First-principles data

r²SCAN run on Zr2ZnAl in Cmmm finished: interband ε2 (0.5 eV) = 67, interband ε2 (0.75 eV) = 50, interband ε2 (1 eV) = 29, interband ε2 (1.25 eV) = 23, interband ε2 (1.5 eV) = 20, interband ε2 (2 eV) = 17
r²SCAN run on LaNiAuAl2 in P4/nmm finished: interband ε2 (0.5 eV) = 83, interband ε2 (0.75 eV) = 51, interband ε2 (1 eV) = 32, interband ε2 (1.25 eV) = 21, interband ε2 (1.5 eV) = 16, interband ε2 (2 eV) = 13
r²SCAN run on LaY2Sc2 in P4/mbm finished: interband ε2 (3 eV) = 8.9, interband ε2 (5 eV) = 3.9
r²SCAN run on V3Ir4Al8 in Pm-3m finished: interband ε2 (0.5 eV) = 66, interband ε2 (0.75 eV) = 26, interband ε2 (1 eV) = 19, interband ε2 (1.25 eV) = 24, interband ε2 (1.5 eV) = 22, interband ε2 (2 eV) = 12
r²SCAN run on Nb3Pd2Cu in P4/mmm finished: interband ε2 (0.5 eV) = 81, interband ε2 (0.75 eV) = 76, interband ε2 (1 eV) = 54, interband ε2 (1.25 eV) = 40, interband ε2 (1.5 eV) = 33, interband ε2 (2 eV) = 19
r²SCAN run on SrMgPd2Ge2 in P-3m1 finished: interband ε2 (3 eV) = 5.1, interband ε2 (5 eV) = 7.5
r²SCAN run on Sr2Pt6SiP in R-3m finished: interband ε2 (0.5 eV) = 59, interband ε2 (0.75 eV) = 46, interband ε2 (1 eV) = 22, interband ε2 (1.25 eV) = 12, interband ε2 (1.5 eV) = 14, interband ε2 (2 eV) = 17
r²SCAN run on YAg6Al2 in P4/mmm finished: interband ε2 (3 eV) = 6.3, interband ε2 (5 eV) = 5.2
r²SCAN run on Mg5Pd2 in Ibam finished: interband ε2 (3 eV) = 5.0, interband ε2 (5 eV) = 2.5
r²SCAN run on ZrIrCu4 in F-43m finished: interband ε2 (3 eV) = 17, interband ε2 (5 eV) = 7.9
r²SCAN run on SrAg3Au in Cmcm finished: interband ε2 (3 eV) = 3.8, interband ε2 (5 eV) = 4.0
r2SCAN+rVV10 run on AgAu2Te4 in I4_1/a finished: interband ε2 (0.5 eV) = 26, interband ε2 (0.75 eV) = 24, interband ε2 (1 eV) = 25, interband ε2 (1.25 eV) = 25, interband ε2 (1.5 eV) = 24, interband ε2 (2 eV) = 21
r²SCAN run on YRhPtAu in Pmmm finished: interband ε2 (3 eV) = 21, interband ε2 (5 eV) = 7.5
r²SCAN run on CaAg4Si2 in Cmmm finished: interband ε2 (3 eV) = 7.9, interband ε2 (5 eV) = 6.4
r²SCAN run on LiPrSn in P63mc finished: interband ε2 (3 eV) = 9.3, interband ε2 (5 eV) = 10
r²SCAN run on CaPt2In7 in I4/mmm finished: interband ε2 (0.5 eV) = 76, interband ε2 (0.75 eV) = 44, interband ε2 (1 eV) = 42, interband ε2 (1.25 eV) = 34, interband ε2 (1.5 eV) = 27, interband ε2 (2 eV) = 20
r²SCAN run on Sc4SnN2S in P-6m2 finished: interband ε2 (3 eV) = 8.8, interband ε2 (5 eV) = 8.2
r²SCAN run on BaAg5Al7 in Imm2 finished: interband ε2 (3 eV) = 15, interband ε2 (5 eV) = 3.7
r2SCAN+rVV10 run on Sn2GeSe3 in Immm finished: interband ε2 (3 eV) = 21, interband ε2 (5 eV) = 4.0
r²SCAN run on Ni4Cu3Ge in Pmma finished: interband ε2 (3 eV) = 9.8, interband ε2 (5 eV) = 7.1
r²SCAN run on ordered SrAu2In0.5Ga1.5 in P-4m2 finished: interband ε2 (3 eV) = 5.0, interband ε2 (5 eV) = 5.6
r²SCAN run on rock-salt SnS in Fm-3m finished: interband ε2 (3 eV) = 26, interband ε2 (5 eV) = 6.4
r²SCAN run on Ba2Pd6GaBi in C2/m finished: interband ε2 (0.5 eV) = 34, interband ε2 (0.75 eV) = 32, interband ε2 (1 eV) = 26, interband ε2 (1.25 eV) = 20, interband ε2 (1.5 eV) = 19, interband ε2 (2 eV) = 19
r²SCAN run on La2Sn in I4/mmm finished: interband ε2 (0.5 eV) = 42, interband ε2 (0.75 eV) = 43, interband ε2 (1 eV) = 34, interband ε2 (1.25 eV) = 31, interband ε2 (1.5 eV) = 25, interband ε2 (2 eV) = 22